| crystal | symmetry | theory | result |
|---|---|---|---|
| Fe2Ga5Ge | Pnnm, No. 58 | DFT-r2SCAN | volume 15.6 Å^3/atom |
| CoNiB2 | I4_1md, No. 109 | DFT-PBE | net magnetic moment μ 0.00 μB per atom |
| Fe2VS3 | C2/c | DFT-r2SCAN | theoretical density 4.73 g/cc; E_hull (compound itself excluded from the hull) 89 meV per atom; cohesive energy 4.53 eV/atom; total density of states (TDOS) at EF 0.32 per eV per atom |
| LaMoF7 | Pmmn | r2SCAN+rVV10 | theoretical density 5.06 g/cc; cohesive energy 5.32 eV/atom |
| TmNi2B2 | C2/c, No. 15 | DFT-PBE | theoretical density 8.59 g/cc; E_hull (compound itself excluded from the hull) -5 meV per atom; total density of states (TDOS) at EF 0.50 per eV per atom |
| K2AuCrF6 | P-3m1, No. 164 | PBE with spin-orbit coupling in second variation | orbital moment at the site with the largest magnetic moment (PBE) -0.028 μB |
| Na2WTcO6 | P2/c, No. 13 | r2SCAN+U | theoretical density 6.22 g/cc; E_hull (compound itself excluded from the hull) 13 meV per atom |
| Mg3W2B10 | P6/mmm, No. 191 | DFT-PBE | volume 9.2 Å^3/atom |